When Ge7Si (space group P3m1) (-2.25% uniaxial strain along [11-20], other dimensions held) is calculated with PET-OMAD-S (machine-learned potential), the lowest zone-center optical phonon frequency (negative if imaginary) is 48.09 1/cm.
We ran MACE-MPA-0 (machine-learned potential) on ZrRuN (space group Pmn21, no. 31) and found that its lowest zone-center optical phonon frequency (negative if imaginary) is 85.62 1/cm.
We ran GFN1-xTB (tight binding) on beta-gallium nitride (+1.2% biaxial strain in the (110) plane) and found that its lowest zone-center optical phonon frequency (negative if imaginary) is 393.8 1/cm.
When hcp Cu (space group P63/mmc) (+2.4% biaxial strain in the (11-20) plane, other dimensions held) is calculated with ADP (force field), the lowest zone-center optical phonon frequency (negative if imaginary) is 95.99 1/cm.
We ran GGA-PBE on hieratite (potassium hexafluorosilicate) (remark: doubtful) and found that its lowest zone-center optical phonon frequency (negative if imaginary) is 26.23 1/cm.
When GaAlP2 (space group R3m) (at 6 GPa) is calculated with GGA-PBEsol, the lowest zone-center optical phonon frequency (negative if imaginary) is 77.32 1/cm.
We ran GGA-PBEsol on AgCuS (space group Cmcm) (remark: doubtful: it relaxed to a cell whose proportions differ from the given one's by over 8%) and found that its lowest zone-center optical phonon frequency (negative if imaginary) is 22.23 1/cm.
We ran MACE-MPA-0 (machine-learned potential) on 2H-SiGe (-3.6% uniaxial strain along [0001]) and found that its lowest zone-center optical phonon frequency (negative if imaginary) is 90.17 1/cm.
We ran Stillinger-Weber (force field) on a sheet of tungsten ditelluride (+0.5% biaxial strain in its plane) and found that its lowest zone-center optical phonon frequency (negative if imaginary) is 111.2 1/cm.
When cubic potassium calcium fluoride is calculated with DFT-LDA, the lowest zone-center optical phonon frequency (negative if imaginary) is -65.77 1/cm.
When WPb2 (space group P6222) is calculated with MACE-MPA-0 (machine-learned potential), the lowest zone-center optical phonon frequency (negative if imaginary) is 37.79 1/cm.
We ran DFT-LDA on D03 Cu3Al and found that its lowest zone-center optical phonon frequency (negative if imaginary) is 164.3 1/cm.
We ran GGA-PBEsol on CrB-type nickel monoboride (+1.5% uniaxial strain along [001]) and found that its lowest zone-center optical phonon frequency (negative if imaginary) is 201.3 1/cm.
When W2CrO9 (space group P4/mmm, no. 123) is calculated with PET-OMat-S (machine-learned potential), the lowest zone-center optical phonon frequency (negative if imaginary) is -234.5 1/cm.
We ran RPBE on 2H-silicon carbide (+2.4% biaxial strain in the (10-10) plane) and found that its lowest zone-center optical phonon frequency (negative if imaginary) is 253.3 1/cm.
When SnSiC2 (space group P63mc, no. 186) (-2.4% biaxial strain in the (0001) plane) is calculated with PET-OMAD-S+D3(BJ) (machine-learned potential), the lowest zone-center optical phonon frequency (negative if imaginary) is 80.48 1/cm.
We ran PET-OMAD-S (machine-learned potential) on Sc5InN6 (space group P-3m1, no. 164) and found that its lowest zone-center optical phonon frequency (negative if imaginary) is 90.17 1/cm.
We ran MACE-MPA-0+D3(BJ) (machine-learned potential) on AsSb3Se2Te4 (space group R3m) and found that its lowest zone-center optical phonon frequency (negative if imaginary) is 25.71 1/cm.
When zinc-blende indium phosphide (+0.8% uniaxial strain along [001]) is calculated with PBE+D3(BJ), the lowest zone-center optical phonon frequency (negative if imaginary) is 294.5 1/cm.
When ScInN2 (space group P3m1, no. 156) (+1.5% biaxial strain in the (0001) plane) is calculated with GGA-PBEsol, the lowest zone-center optical phonon frequency (negative if imaginary) is 128.5 1/cm and the direction-averaged optical dielectric constant is 7.101.
When InYAl2N4 (space group P-42m, no. 111) is calculated with GGA-PBEsol, the lowest zone-center optical phonon frequency (negative if imaginary) is 135.1 1/cm, the direction-averaged optical dielectric constant is 6.329 and the long-wavelength index of refraction (isotropic average) is 2.516.
When Zn3S2Te (space group P3m1, no. 156) is calculated with PET-OMAD-S (machine-learned potential), the lowest zone-center optical phonon frequency (negative if imaginary) is 44.09 1/cm.
We ran GGA-PBEsol on LiLaIn6 (space group P4/mmm, no. 123) (+3% uniaxial strain along [110], other dimensions held) and found that its lowest zone-center optical phonon frequency (negative if imaginary) is 46.25 1/cm.
We ran GGA-PBE on SnSiO4 (space group Cmmm) (+1% uniaxial strain along [001]) and found that its lowest zone-center optical phonon frequency (negative if imaginary) is 145.3 1/cm and its direction-averaged optical dielectric constant is 4.188.